formula  system  theory  remark  result
a free-standing (11-20) film of 2 cation layers cut from α (corundum, R-3c) Al2O3  indexed on a 4.8 × 4.8 × 13.0 Å cell, bare  r²SCAN+rVV10  not checked against measurements; it may have no barrier to the lower form; only metastable  average bond distance in metal layer 1 counting inward from the surface (mean of top and bottom) 1.855 Å
gaseous TaF2Cl2⁺  singlet, cation of: dichlorodifluorotantalum  ωB97X-D3(BJ)  -  ZPE 0.207 eV; lowest harmonic vibrational wavenumber 127 cm^-1; highest harmonic vibrational frequency 782 cm^-1
amorphous 5:1:6 indium-gallium-zinc oxide  In atom (bonded to 6 O at 2.08 to 2.33 Å) (the higher in coupling of 2 such), pristine structure from quench run 3  DFT-r2SCAN  such values missed their lab check, which had only other elements; a learned potential made the glass  C_Q(¹¹⁵In) 178 MHz; η_Q 0.49
NH2⁻ formation from GeCl3(NH2) by gas-phase DEA with loss of neutral GeCl3  -  B2GP-PLYP-D3(BJ)//ωB97X-D3(BJ)  not checked against measurements  0 K thermochemical threshold energy 2.90 eV
AlN (wurtzite), Nd content 16.7% of cation sites  no applied stress, one SQS realization with cell contents Al40Nd8N48  DFT-HSE06  the same calculation in r2SCAN+rVV10 missed its lab check  electronic dielectric constant in the basal plane 4.83; extraordinary component of the high-frequency dielectric tensor, E ∥ c 4.93
otherwise Cl-covered Si(001)-2×1  reaction GeCl2(g) → GeCl2* (addition to dangling bonds; the Ge atom bridges the two sites) at the two atoms of one dimer (bare Ge and bare Ge), 2.36 nm² cell  HSE06-D3(BJ)//r²SCAN+rVV10  not checked against measurements  reaction energy with the separated reactants as the zero of energy, to the product -1.32 eV
(111) intrinsic stacking fault in a zinc-blende Ga0.25Al0.75P random alloy  in the absence of segregation  DFT-r2SCAN  -  expansion normal to the fault plane 0.023 Å
Sc substituting for one Ru atom at a depth of 1.3 Å in Al-terminated RuAl(100)  -  rev-vdW-DF2  this method missed its lab check on pure metals  E_sub (Sc replacing Ru, solid Sc and Ru as references) 0.88 eV; seg. energy (ref. like site at depth 4.3 Å, negative favors this site) 0.72 eV
gas-phase reaction HfCl3(NEt2) → HfHCl3 + EtN=CHMe  -  r²SCAN-D4//PBE0-D3(BJ)  not checked against measurements; the saddle lies below the separated products  enthalpy of activation, ΔH‡, at T = 298 K for one step 163.6 kJ mol⁻¹
low-density amorphous InGaZnO4 (5.24 g/cm³)  O atom (bonded to 2 In, 1 Ga and 1 Zn at 1.87 to 2.36 Å), pristine structure from quench run 4  r²SCAN with semicore states  such values missed their lab check; a learned potential made the glass  ¹⁷O quadrupolar coupling constant C_Q 2.96 MHz
F(ads) on H-precovered Co(0001) (fcc-site H, θ_H = 1 ML)  coverage of 1.19 nm⁻²  r²SCAN+rVV10  at best metastable, as a reacted form is lower in r2SCAN+rVV10  min. d(F–Co), adsorbate F to surface Co 2.06 Å
amorphous 2:1:1 indium-gallium-zinc oxide  O atom (bonded to 2 In and 1 Ga; to 2 In and 2 Ga without the defect; 3.87 Å from the defect) at interstitial H (charge +1; as a hydroxyl; nearest metals Zn at 2.4 Å, Ga at 2.5 Å, In at 2.6 Å, In at 2.7 Å and In at 2.7 Å)  HSE06 on r²SCAN geometries  such values missed their lab check; a learned potential made the glass; the sign means little, as η is near 1  ¹⁷O quadrupolar coupling constant C_Q -4.13 MHz
Ni(NO)* dissociation to Ni* + NO* over Si-terminated NiSi2(111)  -  rev-vdW-DF2  this method missed its lab check  energy barrier for the surface reaction from the adsorbed initial state 0.53 eV
interstitial O in amorphous In-Zn oxide (In:Zn = 1:2)  at a site where it rests at charge 0 as a peroxide ion, with O bonded to Zn at 2.00 Å, Zn at 2.07 Å, In at 2.24 Å, and O bonded to In at 2.19 Å, In at 2.51 Å  HISS  a learned potential made the glass; not checked against measurements, and a related check on crystals missed; one site in one model  (2-/0) defect level below the bottom of the conduction band 1.22 eV; (2-/0) defect level above the top of the valence band 1.82 eV
greenockite (CdS)  Cd-site Y  r²SCAN+rVV10 with HSE06 band edges  this method missed its lab check  highest stable charge state 1 e; lowest thermodynamically stable charge state 0.00 e
wurtzite AlN  B–O defect pair (B_{Al}–O_{N}), global-minimum configuration found for each charge state  DFT-r2SCAN  not checked against measurements  relaxation volume (charge state +1, electron reservoir at the VBM) -7.0 Å3; relaxation volume for q = +1, E_F at the CBM -0.3 Å3; slope of defect formation energy vs. (001) biaxial tensile strain, charge state +1, Fermi level at VBM 190 meV/%; minimum ∂E_form/∂ε over orientations, uniaxial tension along [100] with lateral relaxation, charge state +1, Fermi level at E_v 31 meV/%; upper limit over orientations of the formation energy vs. tensile strain slope, uniaxial stress along [100], charge +1, Fermi energy at the valence band edge 142 meV/%